Computed values

orthorhombic Ni2BaAsP in Cmmm, No. 65, 1/1 superlattice / MACE-MPA-0 (machine-learned potential) / modulus of rigidity (Hill average) 29.21 GPa / Young's modulus (Voigt–Reuss–Hill average) 76.12 GPa